1. GaN(0001)–Al2O3 interface structure, Ga vacancy (charge +3; 6.1 Å into the GaN from the interface at the Ga face (0001) of GaN; nearest its centre are N at 0.7 Å, N at 1.6 Å and N at 1.7 Å) in a stack: PBEsol on HSE06 geometries (remark: atoms' shifts narrowly missed their lab check; one small model of the interface; the glass has partly ordered; atoms move off their sites) defect-induced Ga 2p BE shift without final-state effects (one atom 3.1 Å from the defect center, 2nd highest signed value of the 4 site types there) 1.14 eV, initial-state ΔBE(Ga 2p) due to the defect (single atom, highest ΔBE of 4 site types 3.1 Å from defect center) 1.50 eV, defect-induced Ga 2p XPS binding energy shift in the initial-state approximation for the one atom of the lower-valued of 2 types located 3.2 Å from the center of the defect 0.29 eV, defect-induced Ga 2p BE shift without final-state effects (one atom 3.2 Å from the defect center, higher signed value of the 2 site types there) 1.07 eV, initial-state contribution to the defect-induced N 1s binding-energy shift of an atom 3.2 Å from the defect's center 0.96 eV, mean defect-induced chemical shift of the gallium 2p binding energy (initial state, 2 atoms at 3.3 Å from the defect centre) 1.19 eV
2. wurtzite AlN, nearest-neighbor S_N–V_Al pair, most stable configuration of each charge state: HSE06 (remark: not checked against measurements) Fermi level above EV at which the stable charge state changes between -1 and -2, for a hydrostatic volume change of -1.5% 2.501 eV, Fermi level above EV at which the stable charge state changes between -1 and -2, for a hydrostatic volume change of +1.5% 2.471 eV, defect level E(-1/-2) − Ev, (001) biaxial strain of -2% 2.819 eV, defect level E(-1/-2) − Ev, (001) biaxial strain of +2% 2.175 eV, defect level E(-1/-2) − Ev in the most stable orientation, uniaxially stressed along [100] to -1% strain 2.572 eV, defect level E(-1/-2) − Ev in the most stable orientation, uniaxially stressed along [100] to +1% strain 2.426 eV
3. low quartz (SiO2), nearest-neighbor B_Si–S_O pair, charge +2, spin 1/2, about C1 symmetry, nucleus: S with 1 O at 1.58 Å and 1 Si at 2.36 Å, part of the defect and with the most spin: PBEsol on HSE06 geometries (remark: the sign means little, as η is near 1) ³³S quadrupolar coupling constant CQ -36.6 MHz
4. Si(100)-(2×1) with each dimer carrying OH on one atom and H on the other, OH always on the same side of the row, reaction O-H* + O-Si(SiCl3)Cl2* → (O)2Si(SiCl3)Cl* + HCl (later ligand exchange; following O-H* + Si2Cl6 → O-Si(SiCl3)Cl2* + HCl; the grafted Si is bonded to one O of the surface; SiCl3 = trichlorosilyl), surface cell area 1.18 nm²: ωB97M-V//r²SCAN+rVV10 with a CCSD(T) cluster correction (remark: r2SCAN+rVV10 missed its lab check on barriers; may be largely strain) activation barrier, largest rise from a minimum to a saddle 1.14 eV, reverse reaction barrier, largest minimum-to-saddle-point rise 0.49 eV
5. bare Ge(001)-2×1 surface, reaction H2S(g) → SH* + H* (dissociative adsorption) at the two atoms of one dimer (bare Ge and bare Ge), surface cell area 2.56 nm²: transition-state theory on RPBE//r²SCAN+rVV10 (remark: r2SCAN+rVV10 missed its lab check on barriers) lg(r/s⁻¹) per free surface site, gas → TS, 1 Torr, 300 °C 0.9, lg(r/s⁻¹) per free surface site, gas → TS, 1 Torr, 400 °C 1.1, lg(r/s⁻¹) per free surface site, gas → TS, 1 Torr, 500 °C 1.2, log10(k/s⁻¹) from the adsorbed state at 300 °C 9.5, log10(k/s⁻¹) from the adsorbed state at 400 °C 9.9
6. amorphous In-Ga oxide (In:Ga = 1:5), O atom (bonded to 3 Ga; 2.72 Å from the defect) at an O vacancy (charge 0; the missing O was bonded to 4 Ga; nearest metals Ga at 1.9 Å, Ga at 1.9 Å, Ga at 2.4 Å, Ga at 2.8 Å and Ga at 3.1 Å): HSE06 on r²SCAN geometries (remark: such values missed their lab check; a learned potential made the glass; includes a lasting rearrangement of the glass) C_Q (e²qQ/h) of ¹⁷O 7.09 MHz
7. freestanding ZrO2 membrane with (001) faces and 6 cation layers, derived from the polar oIII polymorph (Pca2_1), c as the polar axis, (1×2) cell, adsorbates: 2 OH⁻ (positive face) and 2 H⁺ (negative face), defects per 53 Å² cell: 2 In_Zr and 1 V_O, dopant site: outermost cation layer at the positive polar face: r²SCAN on r²SCAN+rVV10 geometries (remark: not checked against measurements; includes a lasting rearrangement of the host; sensitive to the arrangement of H) E_vac offset change vs. undoped film (P+ face minus P− face) 0.72 eV
8. gaseous PClBr2, name: dibromochlorophosphine: binary-encounter-Bethe (BEB) theory on G0W0 levels//ωB97X-D3(BJ) (remark: not checked against measurements) electron energy at which the ionization cross section peaks 62 eV
9. missing oxygen atom in amorphous In-Si oxide with an In-to-Si atomic ratio of 5:1, 23 electron-trapping sites sampled, Fermi level at the CBM: r2SCAN (remark: a learned potential made the glass; not checked against measurements) proportion of sites with equilibrium charge state +2 91 %, proportion of sites with equilibrium charge state 0 9 %
10. 4H-SiC, nearest-neighbor Be_Si–Mg_Si pair, most stable configuration of each charge state: r2SCAN (remark: the spin is unsure; not checked against measurements) ε(1−/0) − Ev 0.41 eV, pressure dependence of the (0/-1) level above EV, d(ET − EV)/dP 0 meV/GPa, rate of change with pressure of EC − ET for the (0/-1) level 2 meV/GPa
11. As dangling bond on an As–As pair whose other back-bonds go to two Ga, near the Al2O3/As-terminated GaAs(001) interface, 1.2 Å into the GaAs from interface 1, the upper As-terminated (001) face of GaAs against Al2O3, total charge 0, reaction: As-H → bare As + H in a nearby bond: HISS (remark: one path at one site in one model; the bonds that change differ from those named; an end point may not be fully relaxed; the path dips below its end; the products have a lower arrangement; not checked against measurements) energy change of the reaction (products minus reactants) 0.54 eV
12. tetragonal HfO2:Ba,Ta (P42/nmc, 6.25% Ba and 12.5% Ta relative to all cations), stress-free, Hf26Ta4Ba2O64 SQS supercell, one configuration: HSE06 (remark: not checked against measurements; the tetragonal cell is distorted, and is tetragonal only on average) direction-averaged optical permittivity 4.47
13. ferroelectric orthorhombic HfO2, nearest-neighbor Zr_Hf–O_i pair, charge -1, spin 1/2, about C1 symmetry, nucleus: Hf with 7 O at 2.05 to 2.22 Å, 2.07 Å from the atom with the most spin: PBEsol on HSE06 geometries (remark: this charge is never the stable one; the electron may be partly the host's own) local spin population from Voronoi analysis -0.006 electrons
14. amorphous phase of In-Ga-Zn-O with 3:1:1 cation stoichiometry, O atom (bonded to 3 In; 2.77 Å from the defect) at interstitial H (charge +1; as a hydroxyl; nearest metals In at 2.3 Å, In at 2.6 Å, In at 2.7 Å, In at 2.9 Å and In at 3.3 Å): r2SCAN (remark: such values missed their lab check; a learned potential made the glass; includes a lasting rearrangement of the glass) C_Q (e²qQ/h) of ¹⁷O 5.55 MHz, asymmetry parameter of the nuclear quadrupole interaction 0.45
15. polar o-phase (Pca21) Hf0.5Zr0.5O2 (111) layer between two grounded Rh (111) contacts, 6 cation planes thick, ordered alloy, fcc Rh strained to fit the film, abrupt single-domain model, polarization counted from cubic fluorite, with 1/2 O removed and 1/2 F added for each outermost cation at its top interface: PBEsol on r²SCAN+rVV10 geometries (remark: not checked against measurements; such voltages were far off in lab checks, mostly with the wrong sign) built-in bias from the top-minus-bottom electron barrier difference at zero electric displacement -0.20 V
16. fluorine substituting for oxygen in amorphous indium gallium zinc oxide (In:Ga:Zn = 4:1:1), at the oxygen site with four indium nearest neighbours at 2.12, 2.15, 2.17 and 2.20 Å prior to defect formation: HISS (remark: a learned potential made the glass; not checked against measurements; one site in one model) Fermi level, counted upwards from the conduction band minimum, at which the ion takes two electrons and parts into a neutral O vacancy and a distant ion (charge +1) 0.74 eV